First-principles data

At the PBE level, AgCu5Al2 [R-3m] shows a volume of 13.2 Å³/atom. According to PET-OMat-S (machine-learned potential), Pd3Ni [C2/c] has an energy of formation of 0.02 eV/atom.